compound, space group, system, method, remark, surface energy γ [J/m²]
(1 1 0) RhBi₄ surface, "P4/nbm, #125", 13.3-Å-thick slab, HSE12s, doubtful: it includes the strain energy of another functional's geometry, 0.45
RbLiCdS2, C2/m, "(010) surface, 6.3 Å film", HSE06, -, 0.43
(0 0 1) HfB surface, "Cmcm, #63", 8.0-Å-thick slab, r²SCAN, -, 2.82
(1 1 0) PtGe₂ surface, "Pnnm, #58", 8.5-Å-thick slab, r²SCAN+SOC, doubtful: it includes the strain energy of another functional's geometry, 1.10